Calculated properties

dissociation of adsorbed HCl into adsorbed Cl and H on Al-terminated Al$_{3}$Ti(110) by rev-vdW-DF2 -> length of the breaking Cl-H bond in the transition state 1.51 Å, absolute value of the transition-state imaginary frequency, frozen slab 512 cm-1, q$_{Bader}$(ads) at the TS -0.45 e, ZPE(TS) − ZPE(reactant state) -0.10 eV
reaction HCl* → Cl* + H* on Si-terminated tetragonal MoSi2(112) precovered with 4.8 Cl per nm², surface cell area 1.24 nm² by rev-vdW-DF2 (remark: the surface itself rearranges; the layer rearranges into a higher form than its reference, and a lower one may exist) -> length of the breaking Cl-H bond in the transition state 1.49 Å, absolute value of the transition-state imaginary frequency, frozen slab 702 cm-1, q$_{Bader}$(ads) at the TS -0.20 e, ZPE(TS) − ZPE(reactant state) -0.11 eV
reaction HCl* + O* → OH* + Cl* on Si-terminated MnP-type RhSi(011) (axes b < a < c) by rev-vdW-DF2 -> length of the breaking Cl-H bond in the transition state 1.32 Å, r(H···O) of the newly forming bond in the transition structure 2.75 Å, absolute value of the transition-state imaginary frequency, frozen slab 168 cm-1, q$_{Bader}$(ads) at the TS -1.34 e, ZPE(TS) − ZPE(reactant state) 0.00 eV
the reaction HCl* → Cl* + H* on Al/Ni-terminated NiAl(110) precovered with 8.5 O per nm², 0.94 nm² cell by rev-vdW-DF2 (remark: the barrier may be too high, as the path starts above the reactants' lowest state; the surface itself rearranges; the layer rearranges into a higher form than its reference, and a lower one may exist) -> length of the breaking Cl-H bond in the transition state 1.38 Å, absolute value of the transition-state imaginary frequency, frozen slab 35 cm-1, q$_{Bader}$(ads) at the TS -0.15 e, ZPE(TS) − ZPE(reactant state) -0.04 eV
HCl(ads) → Cl(ads) + H(ads) on Ir(111) with 6.8 Cl atoms per nm² preadsorbed, surface cell area 1.03 nm² by rev-vdW-DF2 -> length of the breaking Cl-H bond in the transition state 1.43 Å, absolute value of the transition-state imaginary frequency, frozen slab 291 cm-1, q$_{Bader}$(ads) at the TS -0.01 e, ZPE(TS) − ZPE(reactant state) -0.08 eV
HCl* + O* → OH* + Cl* on the silicon-terminated (112) surface of tetragonal WSi$_{2}$ by rev-vdW-DF2 (remark: the surface itself rearranges) -> length of the breaking Cl-H bond in the transition state 1.47 Å, r(H···O) of the newly forming bond in the transition structure 1.35 Å, absolute value of the transition-state imaginary frequency, frozen slab 238 cm-1, q$_{Bader}$(ads) at the TS -1.61 e, ZPE(TS) − ZPE(reactant state) -0.03 eV